Simulation summary

We ran r²SCAN+D3(BJ) on Sn3PtS4Se2Te2 (space group P1) and found that its formation energy is -0.44 eV per atom. When zinc-blende CdTe (space group F-43m) (+1% biaxial strain in the (111) plane) is calculated with HSE, the theoretical band gap is 1.43 eV. Experiment gives unstrained CdTe (F-43m) a band gap of 1.45 eV (298 K). When WRuSiGe3 (space group Amm2) is calculated with MS-B86bl, the density of states within about 0.2 eV of the Fermi level is 0.610 states/eV per atom. We ran GGA-PBEsol on SrLaZn2Sb2 (space group P-3m1) and found that its elastic constant C33 is 66.76 GPa, its elastic constant C44 is 40.63 GPa, its Drude plasma energy (mean over directions) is 3.242 eV, its Drude plasma energy (in the basal plane) is 3.169 eV, its resistivity times mean free path, ρλ (mean over directions) is 21.95 10⁻¹⁶ Ω m² and its resistivity times mean free path, ρλ (in the basal plane) is 24.13 10⁻¹⁶ Ω m². We ran r²SCAN on BaAg2SnS2Se2 (space group C2) (+1% (001) biaxial strain) and found that its energy relative to the unstrained cell is 0.833 meV/atom and its mean in-plane stress, positive in tension is 0.486 GPa. When thortveitite (Sc2Si2O7) (-1.5% (100) biaxial strain) is calculated with LDA, the energy relative to the unstrained cell is 4.102 meV/atom and the mean in-plane stress, positive in tension is -3.613 GPa. We ran HSE on PdAl2 (space group P-62m) and found that its volume is 15.1 Å³ per atom. When NiPd3Zn4As4 (space group P-43m) is calculated with LDA, the density of states within about 0.4 eV of the Fermi level is 0.313 states/eV per atom. We ran r²SCAN on RuGe (space group Pm-3m) (remark: without LO-TO splitting) and found that its highest zone-center phonon frequency is 163 cm⁻¹. When Sc3AlO (space group P6_3/mmc) is calculated with GGA-PBEsol, the theoretical band gap is 0.00 eV. We ran r²SCAN+rVV10 on Zn3RhGa2 (space group Immm) and found that its density of states within about 0.2 eV of the Fermi level is 0.326 states/eV per atom. When NiPtAl4 (space group P4/mmm) is calculated with SevenNet-0 (machine-learned potential), the volume is 16.3 Å³ per atom. When LiScAgAl (space group F-43m) is calculated with GGA-PBEsol (remark: without LO-TO splitting), the highest zone-center phonon frequency is 380 cm⁻¹. When Pb4Si3C (space group P3m1) is calculated with r²SCAN, the theoretical band gap is 0.00 eV. When Ca3SiO (space group Imma) is calculated with GGA-PBEsol, the lowest optical phonon at the zone centre (negative if imaginary) is 10.53 cm⁻¹. We ran r²SCAN on SrHfO3 (space group R-3) (remark: without LO-TO splitting) and found that its highest zone-center phonon frequency is 665 cm⁻¹.